Simulation summary

## CuPuBr6 (C2/m)
r2SCAN+U+rVV10 results
magnitude of the Cu spin magnetic moment with spin-orbit coupling: 0.47 Bohr magnetons
magnitude of the Pu spin magnetic moment with spin-orbit coupling: 3.86 Bohr magnetons
net spin moment μS from a spin-orbit calculation: 2.89 μB per formula unit

## Cu1 Ni1 Pd2 (No. 123)
r²SCAN results
ΔHf: 0.0 eV atom⁻¹

## Ba4MnTa3O12 (Im-3m)
r2SCAN+U results
free-carrier plasma frequency: 1.95 eV
root mean square (RMS) electron velocity on the Fermi surface: 3.53 ×10⁵ m/s
resistivity–mean free path product (ρλ): 46.6 ×10⁻¹⁶ Ω m²
transport spin polarization Pt: -100 %

## Bi1 La1 Na2 O4 (No. 10)
r2SCAN shifted to the HSE06 gap + spin-orbit coupling results
refractive index along a* (λ = 589 nm): 2.13
b-axis refractive index at 589 nm: 2.32
n (E ∥ c, λ = 589 nm): 2.33

## Al4 Ga3 La2 Mg1 (No. 115)
r²SCAN results
first-neighbor distance r(Ga–Al): 2.52 Å
first-neighbor distance r(Mg–Al): 2.70 Å
first-neighbor distance r(La–Ga): 3.32 Å

## Ge3 La1 Os1 (No. 107)
r²SCAN results
D(EF) with spin-orbit interaction: 0.39 per eV per atom

## N1 S3 Y3 (No. 14)
r²SCAN results
ΔHf: -2.3 eV atom⁻¹

## Cs2 F6 Sc1 Tl1 (No. 225)
r²SCAN results
per-atom electron population of the occupied Cs(5p) states: 5.9
Cs 5p-band center vs. VBM (occupied states): -6.40 eV
per-atom electron population of the occupied Tl(6s) states: 1.8
Tl 6s-band center vs. VBM (occupied states): -1.88 eV
per-atom electron population of the occupied Tl(6p) states: 0.5
Tl 6p-band center vs. VBM (occupied states): -3.81 eV

## Sc4RhGe8 (Pmm2)
r²SCAN results
volume per atom: 18 Å3/atom

## BeCr2PaO6 (P1)
r2SCAN+U shifted to the HSE06 gap results
long-wavelength index of refraction: 2.19
ε∞: 4.80
n at 589 nm: 2.28
Δn(λ → ∞): 0.083
Δn at 589 nm: 0.136
νd: 13

## H6 Mn1 O6 Sr2 (No. 14)
r2SCAN+U results
modulus of rigidity (G): 28.5 GPa
Young's modulus of elasticity: 72.8 GPa
negative ratio of transverse to axial strain: 0.28
crystal density: 3.72 g/cm^3
inverse volume compressibility: 53.9 GPa
universal anisotropy factor AU: 0.27

## Bi1 Ti1 Zr2 (No. 123)
r²SCAN results
Zr-site Vzz: -4.12 ×10²¹ V/m²
quadrupole asymmetry parameter for zirconium: 0.00
magnitude of CQ(Zr): 17.5 MHz
max. NQR freq. (Zr): 5.26 MHz
Ti-site Vzz: 4.35 ×10²¹ V/m²
quadrupole asymmetry parameter for titanium: 0.00

## Co2 Fe1 W1 (No. 123)
r²SCAN results
calculated energy gap: 0.0 eV

## Ga1 K1 Te3 (No. 1)
r2SCAN+rVV10 results
average net Bader charge per K atom: 0.84 e
average net Bader charge per Ga atom: 0.69 e
average net Bader charge per Te atom: -0.51 e

## CaSb3 (C2/m)
r2SCAN+rVV10 results
ΔHf: -0.5 eV atom⁻¹

## Al10 Mg1 O16 (No. 160)
r2SCAN shifted to the HSE06 gap results
energy at which direct absorption first reaches 1 per micrometre: 6.98 eV
calculated absorption threshold measured from the band-gap energy: 0.41 eV
energy at which direct absorption first reaches 10 per micrometre: 7.99 eV
optical absorption coefficient for vertical transitions at a wavelength of 589 nm: 0.00 per μm
photovoltaic efficiency limit of a 0.5 μm film from direct optical transitions: 0.0 %